Calculated properties

We ran a mean-field microkinetic model on optB88-vdW//rev-vdW-DF2 (worse than guessing on published processes) on [CuCl]3 + H2O thermal ALD of Cu on an Cu(111) substrate (doses: 10 Pa for 2 s then 100 Pa for 10 s, with 5 s purges) (remark: this model missed its lab check; growth may be false or begin too cold, as the functionals may put it too far downhill; saturation is unsure, as dense layers rebuild the surface; self-limited growth, with solid Cu2O favoured) and found that its net Cu growth per cycle (400 °C) is 0.40 atoms/nm².
We ran HSE06 on r2SCAN geometries on an O atom (bonded to 4 In at 2.12 to 2.54 Å) in amorphous indium zinc oxide with an atomic In:Zn ratio of 5:1 (quenched structure 5, no defects) (remark: such values missed their lab check; a learned potential made the glass) and found that its quadrupole coupling C_Q of ¹⁷O is 3.16 MHz.
We ran rev-vdW-DF2 on MoI2* + H* → MoI* + HI* on Mo/Si-terminated tetragonal MoSi2(110) (remark: this method missed its lab check; a lower path, on which other bonds change too, may exist) and found that its activation barrier from the separately adsorbed reactants is 1.99 eV.
We ran ωB97M-V/SMD//B3LYP-D4 on the breaking of the Mo-O bond in a cluster model of MoO3, MoO2(OH)-OMoO2OH, on reaction with H3PO4 in the aqueous phase (with 2 extra explicit water molecules and 1 M etchant, route where the new group first attaches to the metal) (remark: this method missed its lab check; includes the metal's uptake of water; the metal may hold too few waters; forms with a further bridge, which can be much lower, were left out) and found that its electronic energy of the product complex relative to the separated reactants is -66.4 kJ/mol.
When an O atom (neighbours Ga at 1.82 Å (which has 4 O), Ga at 1.94 Å (5 O), Ga at 1.96 Å (5 O); 2.17 Å from the defect) at an O vacancy (charge +2; the missing O was bonded to 2 In and 1 Ga; nearest metals Ga at 2.1 Å, In at 2.2 Å, In at 2.4 Å, Ga at 2.9 Å and Ga at 3.4 Å) in amorphous In-Ga oxide (In:Ga = 1:2) is calculated with LAK with a full core hole on r2SCAN geometries (remark: such values missed their lab check; a learned potential made the glass), the shift of the onset of the O K-edge absorption (relative to the same atom without the defect) is 0.22 eV and the shift of the centroid of the O K-edge absorption (relative to the same atom without the defect) is -0.04 eV.
When the band of the Mo-O stretch of O bonded to Mo (one mode per cell) at the reacting site after the step MoO2Cl2 → MoO2Cl* + Cl* on bare (10-10) facet of GaN (1.0 nm² surface cell) is calculated with rev-vdW-DF2 (remark: not checked against measurements; the product may have lower forms), the infrared intensity (per cell, field normal to the surface) is 39 km/mol.
We ran r2SCAN+rVV10 on Sn_5 adsorbed on TMS-functionalized α-cristobalite SiO2(101) (2.4 O-TMS and 2.4 OH groups per nm²) (most favorable adsorption geometry found, cluster unreacted with the surface) (remark: this method missed its lab check; may include a change of the surface itself) and found that its binding energy per atom against free atoms (positive if bound) is 2.59 eV.
When an O atom (bonded to 3 Ga at 1.81 to 1.91 Å) in amorphous In-Ga oxide (In:Ga = 1:5) (defect-free, quenched sample 6) is calculated with HSE06 on r2SCAN geometries (remark: such values missed their lab check; a learned potential made the glass), the quadrupole coupling C_Q of ¹⁷O is 5.17 MHz.